DFT results

With r2SCAN+D3(BJ)+SOC, we obtain for In2PdLa(001) surface (Cmcm) (thickness t = 14.9 Å) a DOS near E_F (about ±0.2 eV) of 0.545 states/eV per atom.
Calculations on Ga4Rh5Ta(110) surface (P4/mmm) (thickness t = 6.2 Å) with PBEsol (remark: doubtful) yield a DOS near E_F (about ±0.2 eV) of 0.682 states/eV per atom.
With HSE03, we obtain for GaAuZr(11-20) surface (P63mc) (thickness t = 6.5 Å) a DOS near E_F (about ±0.2 eV) of 0.812 states/eV per atom.
With HSE06+D3(BJ), we obtain for a sheet of HfNbSn2S8 (Pm) (2 layers) a DOS near E_F (about ±0.2 eV) of 0.309 states/eV per atom.